DFT results

At the r2SCAN meta-GGA level, a near-interface V_N–F defect in the Al₂O₃/Al₀.₂₅Ga₀.₇₅N(0001) stack (d = 4.0 Å into Al₀.₂₅Ga₀.₇₅N, interface 1: Ga-polar Al₀.₂₅Ga₀.₇₅N(0001)/Al₂O₃) (remark: one site in one model; shallow levels aren't counted) shows a stable charge with the Fermi level at the VBM of Al0.25Ga0.75N of 2 e and a stable charge with the Fermi level at the CBM of Al0.25Ga0.75N of 0.00 e.